Calculations on an isolated sheet of CrCo3S4Br4 with GGA-PBE yield a work function of 5.75 eV.
Calculations on the (100) facet of CuBiOTe (space group P4/nmm) (4.0-Å-thick slab) with GGA-PBE yield a work function of 3.79 eV.
With LDA, we obtain for the (10-10) facet of magnesium stannide (space group P-62m) (19.4-Å-thick slab) a work function of 3.85 eV.
With GGA-PBE, we obtain for the (100) surface of TaNb3N4 (space group Imm2) (7.4 Å film) a work function of 3.96 eV.